Computed values

compound & symmetry & system & theory & remark & result \\
\hline
CHCHCHC(ads) → CCHCHC(ads) + H(ads) on NiAl(110) with mixed Al/Ni termination & - & - & optB88-vdW//rev-vdW-DF2 & the same calculation in rev-vdW-DF2 missed its lab check & forward activation barrier from the adsorbed reactant 0.86 eV \\
diamond cubic Si & No. 227 & In–vacancy pair, μ$_{tot}$(q = 0) = 1 μB, μ$_{tot}$(q = -1) = 2 μB & r²SCAN & it has rearranged away from the named sites; the spin is unsure; such values missed their lab check & Franck–Condon relaxation energy in charge state 0 after a vertical transition from charge state -1 0.02 eV; S (q = 0, from the q = -1 geometry) 0.63; 1D effective phonon energy ħΩ, charge 0, 0/-1 CCD 30 meV; Franck–Condon relaxation energy in charge state -1 after a vertical transition from charge state 0 0.02 eV; S (q = -1, from the q = 0 geometry) 0.65; 1D effective phonon energy ħΩ, charge -1, 0/-1 CCD 31 meV \\
a free-standing (-101) film of 8 cation layers cut from monoclinic (P21/c) HfO2 & - & with 1 NH3 taken up on each face per 35 Å² cell & r2SCAN+rVV10 & not checked against measurements; sensitive to the arrangement of H & d_1,2 (cation layers numbered from the higher-E$_{vac}$ surface) 1.851 angstrom; d_2,3 (cation layers numbered from the higher-E$_{vac}$ surface) 2.045 angstrom; d_3,4 (cation layers numbered from the higher-E$_{vac}$ surface) 1.969 angstrom; d_4,5 (cation layers numbered from the higher-E$_{vac}$ surface) 1.960 angstrom; d_5,6 (cation layers numbered from the higher-E$_{vac}$ surface) 1.993 angstrom; d_6,7 (cation layers numbered from the higher-E$_{vac}$ surface) 1.957 angstrom \\
gas-phase reaction HfF3 → HfF2 + F & - & - & a collision-limit estimate on ωB97M(2)//PBE0-D3(BJ) & not checked against measurements & maximum possible log10 k∞ at 200 °C, k∞ in s⁻¹ -54.3; maximum possible log10 k∞ at 300 °C, k∞ in s⁻¹ -41.9; maximum possible log10 k∞ at 400 °C, k∞ in s⁻¹ -33.2 \\
single K atom on free-standing monolayer 1H-MoS$_{2}$ with a V_MoS6 vacancy complex (one Mo and its six S neighbours missing) & - & - & r2SCAN+rVV10 & this method missed its lab check; the empty opening is metastable & depth of the deepest binding site below the free-atom energy (positive if bound) 3.56 eV; saddle-point energy for permeation relative to the free atom -1.94 eV; energy change on moving one K atom from the bulk to its most stable site -2.64 eV; ΔE$_{TS}$ for passing through the sheet (ref. bulk K) -1.02 eV; relative energy of the deepest site (zero: adatom on pristine sheet) -1.62 eV; transition-state energy for passing through the sheet, relative to an adatom on the pristine sheet 0.00 eV \\
gaseous InH2(OMe) & - & name: dihydrido(methoxo)indium & binary-encounter-Bethe (BEB) theory on Hartree-Fock orbitals with an ωB97M-V threshold & not checked against measurements & total cross section for ionization by electron impact at 10 eV 0.0917 Å²; total cross section for ionization by electron impact at 12 eV 0.585 Å²; total cross section for ionization by electron impact at 15 eV 1.61 Å²; total cross section for ionization by electron impact at 20 eV 3.59 Å²; total cross section for ionization by electron impact at 30 eV 6.36 Å²; total cross section for ionization by electron impact at 50 eV 8.91 Å² \\
amorphous indium-gallium oxide (1:5 In:Ga) & - & Ga atom (neighbours O at 1.86, 1.86, 1.96, 2.01 and 2.02 Å; nearest metal Ga at 2.81 Å; 2.97 Å from the defect) at interstitial H (charge +1; as a hydroxyl; nearest metals Ga at 2.4 Å, Ga at 2.5 Å, In at 2.7 Å, Ga at 2.8 Å and Ga at 3.0 Å) & r²SCAN & such values missed their lab check; a learned potential made the glass & C_Q (e²qQ/h) of ⁷¹Ga -16.2 MHz; EFG tensor asymmetry 0.89 \\
gas-phase dissociation Si(vinyl)4⁺ (rearranged) → Si(vinyl)3 + C2H3⁺ & - & - & ωB97M-V//ωB97X-D3(BJ) & not checked against measurements & 0 K dissociation energy 5.06 eV \\
Al self-diffusion along the coincidence interface of Al(111) with Ti-terminated TiN(111) & - & surface cell ratio 13:12, misorientation 16.1°, ε1 = -1.7% and ε2 = -1.7% in TiN & RPBE & the same calculation in r2SCAN missed its lab check; an idealized interface & V_Al formation energy 0.52 eV; E$_{f}$(Al_i) 1.58 eV \\
amorphous In-Ga-Zn oxide (In:Ga:Zn = 5:1:3) & - & O atom (bonded to 2 In and 2 Zn; 2.52 Å from the defect) at an O vacancy (charge 0; the missing O was bonded to 2 In and 2 Zn; nearest metals In at 1.4 Å, Zn at 1.8 Å, Zn at 2.6 Å, In at 2.6 Å and Zn at 3.1 Å) & r²SCAN & such values missed their lab check; a learned potential made the glass; the sign means little, as η is near 1 & ¹⁷O quadrupolar coupling constant C_Q 2.03 MHz; EFG tensor asymmetry 0.90 \\
CoSi$_{2}$ & No. 225 & CaF2 prototype, biaxial strain ε$_{xx}$ = ε$_{yy}$ > 0 with σ$_{zz}$ = 0, z normal to (100) & r²SCAN & - & strain energy at 12% biaxial strain 251.3 meV per atom \\
hydroxylated monoclinic ZrO2(-111), with 4.5 bridging OH per nm² & - & tetrakis(dimethylamido)hafnium adsorbed on a full inhibitor layer of aniline (bound by aniline + OH* → C6H6N* + H2O; 2.3 per nm²), 1.33 nm² cell & transition-state theory on ωB97M-V//r2SCAN+rVV10 & not checked against measurements; it binds more strongly between the inhibitors; rates may be too high at low temperature; with estimated vibrations & Arrhenius activation energy of molecular desorption at 250 °C 0.97 eV; log10 k$_{des}$ (k$_{des}$ in s⁻¹) for desorption of the intact molecule at 150 °C 7.5; log10 k$_{des}$ (k$_{des}$ in s⁻¹) for desorption of the intact molecule at 250 °C 9.7; log10 k$_{des}$ (k$_{des}$ in s⁻¹) for desorption of the intact molecule at 350 °C 11.2 \\
gaseous RhCp(chd) & - & name: (1,3-cyclohexadiene)(cyclopentadienyl)rhodium & ωB97M-V//ωB97X-D3(BJ) & not checked against measurements & vertical ionisation energy (VIE) 7.20 eV; adiabatic ionization energy (AIE) 6.63 eV \\
RuO$_{4}$ on hydroxylated α-Al$_{2}$O$_{3}$(0001) with 15.3 bridging OH per nm² & - & molecular adsorption, coverage 0.73 nm⁻² & rev-vdW-DF2//r2SCAN+rVV10 & not checked against measurements; the gap nearly closes, so it's sensitive to the cell and method & adsorption energy (negative if bound) -0.50 eV \\
amorphous InGaZnO$_{4}$ generated with a cooling rate of 270 K/ps & - & Ga atom (neighbours O at 1.84, 1.87 and 1.87 Å; nearest metal Zn at 3.16 Å; 1.81 Å from the defect) with the most spin in its sphere at an O vacancy (charge +1; the missing O was bonded to 1 In, 1 Ga and 2 Zn; nearest metals Ga at 1.8 Å, In at 2.1 Å, Zn at 2.3 Å, Zn at 2.5 Å and In at 3.6 Å) & LAK on r2SCAN geometries & a learned potential made the glass; this form is never the stable one in HSE06 & s contribution to the local spin moment in the PAW sphere 0.073 electrons; p-orbital spin population in the atom's PAW sphere 0.075 electrons; net spin of d character in the atom's projector augmented-wave sphere 0.011 electrons \\
Si-C bond breaking by HF in the water-solvated Si(OSiH$_{3}$)(OH)$_{2}$-CH$_{3}$ cluster model of a low-permittivity organosilicate & - & 3 extra explicit H2O, [etchant] = 1 M, associative pathway & DLPNO-CCSD(T)/CBS//B3LYP-D4 plus ωB97M-V/SMD solvation & this method missed its lab check; the change with temperature is unreliable & lg(k/s⁻¹) per bond from Eyring theory at 80 °C and c(etchant) = 1 mol/L -14.2 \\